compound, space group, functional, result, observed
Cr4GeC2S, P-6m2, r2SCAN, resistivity times mean free path along worst axis 98.0 ×10⁻¹⁶ Ω m², -
barium dioxide, Cmce, r2SCAN, energy above hull 73 meV/atom; cohesive energy 4.59 eV/atom; density 5.31 g/cm³, "BaO2 (tetragonal, I4/mmm): density = 5.43 g/cm³"